According to r2SCAN, La2Pt4AlSi3 in P-4m2 has a shear modulus of 49 GPa and a Young's modulus of 131 GPa. According to r2SCAN, Zr3CuO in Cmcm has a shear modulus of 69 GPa and a Young's modulus of 180 GPa. At the r2SCAN+U+rVV10 level, ZnMnCl4 in R-3m shows a shear modulus of 13 GPa and a Young's modulus of 33 GPa. According to r2SCAN+rVV10, C5H9O2N in P2_1/c has a shear modulus of 10 GPa and a Young's modulus of 26 GPa.